Simulation summary

* trifluoroacetylacetone (enol) adsorbed on bare Co(0001), coverage 1.19 per nm², intact: r2SCAN+rVV10 shortest bond from adsorbate C to surface Co 1.95 Å, shortest bond from adsorbate O to surface Co 2.03 Å, largest change in C-O bond length on adsorption 0.120 Å, largest change in d(C–C) from the free to the adsorbed molecule 0.106 Å, largest change in O-H bond length on adsorption -0.061 Å